formula & space group & theory & remark & result \\
\hline
Ag$_2$PdGeSe$_4$ & I$\bar{4}$, No. 82 & r²SCAN+rVV10 & elastically unstable & elastic stiffness constant C$_{16}$ -5.4 GPa \\
silicon & P2$_1$/m, No. 11 & r2SCAN meta-GGA & - & elastic stiffness constant C$_{11}$ 177 GPa; elastic stiffness constant C$_{12}$ 50.0 GPa; elastic stiffness constant C$_{13}$ 43.4 GPa; elastic stiffness constant C$_{22}$ 187 GPa; elastic stiffness constant C$_{23}$ 38.5 GPa; elastic stiffness constant C$_{33}$ 200 GPa \\
LaMg3Sb3 & R-3 & r²SCAN+rVV10 & - & elastic stiffness constant C$_{11}$ 79.7 GPa; elastic stiffness constant C$_{12}$ 29.2 GPa; elastic stiffness constant C$_{13}$ 25.5 GPa; elastic stiffness constant C$_{33}$ 69.4 GPa; elastic stiffness constant C$_{44}$ 31.2 GPa; elastic stiffness constant C$_{14}$ 1.3 GPa \\
MgAu$_2$F$_8$ & P2$_1$/c, No. 14 & r2SCAN meta-GGA & - & elastic stiffness constant C$_{11}$ 67.4 GPa; elastic stiffness constant C$_{12}$ 12.4 GPa; elastic stiffness constant C$_{13}$ 20.1 GPa; elastic stiffness constant C$_{22}$ 30.3 GPa; elastic stiffness constant C$_{23}$ 11.4 GPa; elastic stiffness constant C$_{33}$ 43.4 GPa \\